| compound | space group | case | method | result |
|---|---|---|---|---|
| monoclinic Al3SeS | #10 | - | vdW-DF3-opt2 | density of states within about 0.2 eV of the Fermi energy 0.186 states/eV per atom |
| rhombohedral GaOF | #160 | external pressure of 6 GPa | HSE06+D3 | density 5.511 g/cm³; mean nearest-neighbour (NN) spacing 1.939 Å; mean distance between the oxygen site and the 3 closest atoms 1.852 Å |